Simulation summary

According to r2SCAN+rVV10, the etch step (*Ge)(*GeH)GeBr2 + Br(g) → (*GeH)GeBr3 + *Ge• (Br• breaking the Ge-Ge back bond; once the site has reacted with 1 HBr) on Ge(110):H with one H per top Ge (1.36 nm² supercell) has a length of the new Ge-Br bond in the product of 2.32 Å.